Computed values

r2SCAN+rVV10 gives the reaction RuCpEt(CO)2 → C9H9O2Ru* + H* (by C-H scission; RuCpEt(CO)2 = dicarbonyl(cyclopentadienyl)(ethyl)ruthenium) at a full inhibitor layer of acetylacetone (enol) (bound by Hacac → C5H7O2* + ½ H2; 2.5 per nm²) on bare Ru(0001) (1.57 nm² cell) (remark: the inhibitors move aside, over an unknown barrier) a Bader charge on the reacting C atom in the transition state of -0.16 e and a Bader charge on the reacting H atom in the transition state of -0.06 e.
r2SCAN+rVV10 gives adsorbed HfI<sub>4</sub> on the hydroxylated (-111) surface of monoclinic HfO<sub>2</sub>, with 2.3 terminal and 2.3 bridging OH groups per nm² (not dissociated, surface concentration 0.76E14 cm-2) (remark: at best metastable, as a reacted form is lower in r2SCAN+rVV10; a bond of the surface opens) a net Bader charge of the adsorbate of -0.08 e and a change in vacuum level on adsorption of 0.38 eV.
PBEsol on r2SCAN geometries predicts that C on N's site (in the electrode's outer plane; nearest its centre are C at 0.0 Å, Ti at 2.1 Å and Ti at 2.1 Å) in a stack of monoclinic HfO<sub>2</sub>(010) sandwiched between TiN(001) electrodes with an excess of 3.7 O atoms/nm² (remark: atoms' shifts narrowly missed their lab check; one small model of the interface) has a defect-induced initial-state N 1s CLS of a single atom at 3.1 Å from the centre of the defect of -0.05 eV and a defect-induced initial-state O 1s CLS of a single atom at 3.1 Å from the centre of the defect of -0.06 eV.
LAK ΔSCF on r2SCAN geometries gives an In atom (neighbours O at 2.11, 2.16, 2.17, 2.19 and 2.30 Å; nearest metal Zn at 3.09 Å) in amorphous-phase InGaZnO<sub>4</sub> (pristine, quenched model 7) (remark: not checked against measurements; a learned potential made the glass) an indium 3d core-level binding energy minus its mean value in the film without defects of 0.61 eV.